Computed values

- orthorhombic bismuth selenobromide (BiSeBr) in Pnma, No. 62: an optimally tuned hybrid (PBE-based, with a spin-orbit correction) calculated difference between the minimum direct gap and the fundamental gap with the optimally tuned hybrid functional 0.09 eV
- hexagonal boron nitride (BN) in P6₃/mmc, No. 194: an optimally tuned hybrid (PBE-based) calculated difference between the minimum direct gap and the fundamental gap with the optimally tuned hybrid functional 0.70 eV, tuned short-range Fock exchange fraction α 32.0 %, second central moment of the Wannier function used in the tuning procedure 1.30 Å²